When the (10-10) surface of Sr5(PO4)3Cl (P63/m) (ending in half a plane of Sr over O, from the bulk band edges) is calculated with r²SCAN, the IP is 5.13 eV. We ran r2SCAN+U on a (0 1 0)-oriented surface of WMnSr$_{2}$O$_{6}$ (P2$_{1}$/c, #14) (O termination above O, from the bulk band edges) and found that its IP is 5.28 eV. We ran HSE06 on a (1 0 $\bar{1}$)-oriented surface of SrLiBO$_{3}$ (P2$_{1}$/c, #14) (LiO termination above O, from the bulk band edges) and found that its IP is 6.00 eV. When the (021) surface of C10H8CdCl2N2 (Pban) (ending in half a plane of H over 2 C, from the bulk band edges) is calculated with HSE06, the IP is 7.27 eV. When a (01$\bar{1}$5)-oriented surface of Ga$_{2}$S$_{3}$ (R$\bar{3}$m, #166) (S termination above Ga$_{2}$S, from the bulk band edges) is calculated with HSE06, the IP is 6.26 eV. When a (0 1 $\bar{1}$)-oriented surface of Ba$_{3}$Te$_{4}$O$_{11}$ (P$\bar{1}$, #2) (O termination above O, half a plane of O, Te and Te, from the bulk band edges) is calculated with HSE06, the IP is 6.54 eV. We ran r²SCAN on the (0001) surface of SrAgAs (P63/mmc) (ending in half a plane of Sr over AgAs, from the bulk band edges) (remark: The ionisation energy lies outside the usual range, so it may be wrong) and found that its IP is 1.28 eV. When a (01$\bar{1}$2)-oriented surface of Na$_{2}$HfO$_{6}$H$_{6}$ (R$\bar{3}$, #148) (H termination above O and Na, from the bulk band edges) is calculated with r2SCAN+rVV10, the IP is 5.62 eV.